Simulation summary

Calculations on an O vacancy near the interface of GeO2 on Ge(001) (model 2) (1.5 Å into the Ge from interface 1, total charge 0, reaction: Ge-Ge + H2O → Ge-OH + H-Ge) with DFT-HSE06 (remark: one path at one site in one model; not checked against measurements) yield an IS energy referenced to the separated reactants, neutral site and gas-phase H2O of -0.22 eV and a saddle-point energy relative to the neutral site and H2O at infinite separation of 1.96 eV.

With DFT-r2SCAN, we obtain for O-vacancy defect near the interface of an amorphous HfO2 film on amorphous SiO2 (model #2) (1.2 Å into the amorphous SiO2 from interface 1, total charge 0, reaction: Si-Si + H2O → Si-OH + H-Si) (remark: one path at one site in one model; not checked against measurements) an IS energy referenced to the separated reactants, neutral site and gas-phase H2O of -0.34 eV, a saddle-point energy relative to the neutral site and H2O at infinite separation of 1.67 eV and an energy of the reaction-path end point relative to the neutral site and H2O at infinite separation of -0.61 eV.

Calculations on a normal Si-N bond near the interface of a nitrided SiO2 layer on the polar faces of 4H-SiC (1.6 Å into the amorphous SiO2 from interface 1, the Si face, (0001), of 4H-SiC against nitrided SiO2, total charge 0, reaction: Si-N + H2O → Si-OH + H-N) with DFT-HSE06 (remark: one path at one site in one model; may include a change elsewhere in the stack; not checked against measurements) yield an IS energy referenced to the separated reactants, neutral site and gas-phase H2O of -0.07 eV, a saddle-point energy relative to the neutral site and H2O at infinite separation of 1.25 eV and an energy of the reaction-path end point relative to the neutral site and H2O at infinite separation of 0.29 eV.